Computed values

According to MACE-MPA-0 (machine-learned potential), a Sb dopant on a Zn site in tetragonal BeZnSi2P4 in I-4, no. 82 (on 1 of 4 sublattice sites) has a substitution energy of 1.97 eV.
According to TM, a Pd dopant on a Si site in β-WSi2 (on 1 of 18 sublattice sites) (remark: doubtful: it includes the strain energy of another functional's geometry) has a substitution energy of 0.67 eV.
According to GAM, a Cu dopant on a Si site (site 1 of 3) in moissanite-6H (SiC) (on 1 of 24 sublattice sites) has a substitution energy of 5.34 eV.
According to optB86b-vdW, a Nb dopant on a Ta site (next to 2 Ir and 6 W) in orthorhombic Ta4W3Ir in Pmmm, no. 47 (on 1 of 16 sublattice sites) (remark: doubtful: it includes the strain energy of another functional's geometry) has a substitution energy of 0.19 eV.